Computed values

crystal & symmetry & method & K0 [GPa] \\
\hline
monoclinic Ba6Bi3IBr2 & #12 & DFT-PBEsol & 21 \\
hexagonal SrPt2Zn3 & #191 & PET-MAD-S 1.6 (machine-learned potential) & 98 \\